First-principles data

Within PBEsol, HfLi₃AuHg (#156) is found to have a formation energy per atom of -0.3 eV per atom.
MnPd₂O₆ (#162) was studied in r2SCAN+rVV10, where its formation energy per atom equals -1.0 eV per atom.
Within PBEsol, Pb4Cd3TeS2Se4 (Cm) is found to have a formation energy per atom of -0.5 eV per atom.
SnHg₃S₄ (#215) was studied in N12, where its formation energy per atom equals -0.1 eV per atom.
ordered Cd₀.₂Hg₀.₄Zn₀.₄Se (#160) was studied in r2SCAN, where its formation energy per atom equals -0.6 eV per atom.
ordered Ag₂Mo₀.₅W₀.₅O₄ (#216) was studied in r2SCAN, where its formation energy per atom equals -1.4 eV per atom.
Pb₂SnS₃ (#44) was studied in r2SCAN, where its formation energy per atom equals -0.6 eV per atom.
Within r2SCAN, FeCoPt₂ (#139) (remark: doubtful: it includes the strain energy of another functional's geometry) is found to have a formation energy per atom of -0.3 eV per atom.
Ag₄CdGe₂S₇ (#9) was studied in HSE06, where its formation energy per atom equals -0.4 eV per atom.
Within WC, La₂NiAu₂ (#12) (remark: doubtful: it includes the strain energy of another functional's geometry) is found to have a formation energy per atom of -0.6 eV per atom.
Within HSE06, ordered Hf₀.₈Ti₀.₂Zn (#123) is found to have a formation energy per atom of -0.2 eV per atom.
Ba4Mg3 (I4/mmm) was studied in r2SCAN (remark: doubtful: it includes the strain energy of another functional's geometry), where its formation energy per atom equals 0.0 eV per atom.